First-principles data

compound; space group; case; theory; remark; E_f [eV per atom]; experimental value
tantalum molybdenum telluride (TaMoTe₄); P-6m2; -; DFT-LDA; -; -0.33; -
intermetallic CoAgCu₄; R-3m; -; GGA-PBEsol; -; 0.64; -
MnBSbO₅; P3₁21; -; PBE+U; -; -2.02; -
ordered GaSe₀.₅S₀.₅; Pmn2₁; -; GGA-PBE; -; -0.55; -
cubic PbTiO₃; Pm-3m; Pmmm initial structure; GGA-PBEsol; -; -2.39; PbTiO3 (macedonite, P4mm): formation enthalpy = -1198.7 kJ/mol (298.15 K)
PtNiGeSi; Pmn21; -; PET-OMat-S (machine-learned potential); -; -0.44; -
cobalt ruthenium silicide (CoRu₃Si₈); R-3m; -; BLYP; doubtful: it includes the strain energy of another functional's geometry; -0.11; -
SiSn; P-3m1; -; MACE-MPA-0 (machine-learned potential); -; 0.15; -
SnZr₂CGe₂; I-4m2; -; r²SCAN; doubtful: it includes the strain energy of another functional's geometry; -0.06; -
lead zirconium hafnium oxide (Pb₂ZrHfO₆); R3m; -; GGA-PBEsol; doubtful: it includes the strain energy of another functional's geometry; -2.56; -
cobalt palladium silicide (Co₂PdSi₆); P-3m1; -; PET-OMat-S (machine-learned potential); -; -0.38; -
PbSi₅Ge₆; Cm; -; LAK; doubtful: it includes the strain energy of another functional's geometry; 0.13; -
cesium sodium copper oxide (Cs₂NaCuO₂); C2/m; -; MACE-MPA-0 (machine-learned potential); -; -1.10; -
rhenium manganese indium carbide (Re₃Mn₃In₂C₂); Pmmm; -; r²SCAN; "not the ground state; doubtful"; 0.11; -
lutetium gallium aluminum oxide (Lu₂GaAlO₆); Cm; -; GGA-PBEsol; -; -3.15; -
HfNb5Ti4Si6; Amm2; -; GGA-PBE; -; -0.71; -